the surface reaction Zn(C2H5)2F_ads → Zn(C2H5)F_ads + C2H5_ads over Mo(110) was studied in harmonic transition-state theory on r2SCAN+rVV10//rev-vdW-DF2 (remark: the same calculation in rev-vdW-DF2 missed its lab check on barriers; only an estimate, as no saddle converged), where its log10 of the backward rate constant in s⁻¹ (300 °C, per site at unit coverages) equals 6.8.

the elementary step SiH3N(C(CH3)(NCH3))(CH3)* → SiH3* + Me-amd* on the (10-11) surface of ruthenium (Me-amd: N,N'-dimethylacetamidinate) was studied in harmonic transition-state theory on RPBE//rev-vdW-DF2 (remark: it probably has a faster way to split; only an estimate, as no saddle converged; a reactant or product has no intact minimum), where its log10 of the backward rate constant in s⁻¹ (300 °C, per site at unit coverages) equals -9.9.